Simulation summary

[r2SCAN] elpasolite Cs2NaLaF6: magnetic moment per atom = 0.00 μB per atom
[HSE06] tetragonal Ca3YO4 in I4/mmm, #139: magnetic moment per atom = 0.00 μB per atom
[r2SCAN+rVV10] orthorhombic AgInAlOF5 in Imma, #74: magnetic moment per atom = 0.00 μB per atom
[r2SCAN] tetragonal Cs2SnBr2Cl4 in I4/mmm, #139: magnetic moment per atom = 0.00 μB per atom